{"formula": "monoclinic hafnium oxide", "sg": "P2_1/c", "case": "W_Hf–Sc_Hf, charge 0, spin 1/2, about C1 symmetry", "xc": "hybrid DFT (HSE06)", "net spin on all the Hf atoms [electrons]": 0.03, "net spin on all the O atoms [electrons]": 0.21, "net spin on all the Sc atoms [electrons]": 0.00, "net spin on all the W atoms [electrons]": 0.76}